As–Te pair (neutral atoms, isolated), zero of energy at infinitely separated atoms, lowest electronic state obtained; scalar-relativistic PBE0 (remark: not checked against measurements; the basis may hold a barely bound electron too tightly); interaction energy (0.4 Å apart): 4873.0 eV
Si DB with three O nearest neighbours near the Si(111)/SiO<sub>2</sub> interface (model #2), 1.2 angstroms inside the SiO<sub>2</sub> (amorphous) from interface 1; HSE (remark: one site in one model); net spin moment (charge state 0): 1 μB; length of the Si atom's shortest bond, to O (charge state 0): 1.622 Å; intrinsic atomic orbital (IAO) charge of the Si atom (charge state 0): 1.38 e; largest Hirshfeld spin of one atom, on Si (charge state 0): 0.69 μB